Q: What does MS-B86bl give for monoclinic Al₄N₃As (Cm, monoclinic)?
A: The formation energy is -0.76 eV per atom.

Task: estimate the GGA-PBEsol result for tetragonal YAu₄Ag₂ (I4/mmm, tetragonal).
Answer: formation energy -0.39 eV per atom

Task: estimate the r2SCAN meta-GGA result for tetragonal In₂CS (P4̄m2, tetragonal).
Answer: formation energy 0.02 eV per atom

Q: What does GGA-PBEsol give for orthorhombic Mg₂Lu₃In (Cmmm, orthorhombic)?
A: The formation energy is -0.20 eV per atom.

Task: estimate the GGA-PBEsol result for RuPt2NiAl4 (Cmmm).
Answer: formation energy -0.82 eV per atom

Q: What does GGA-PBEsol give for cubic WTlCl₆ (F4̄3m, cubic)?
A: The formation energy is -0.95 eV per atom.

Q: What does HSE06 hybrid DFT give for tetragonal Sc₅P₄S (I4/mmm, tetragonal)?
A: The formation energy is -1.82 eV per atom.

Q: What does r²SCAN+rVV10 give for hexagonal WSn₂Se₆ (P6̄m2, hexagonal)?
A: The formation energy is -0.19 eV per atom.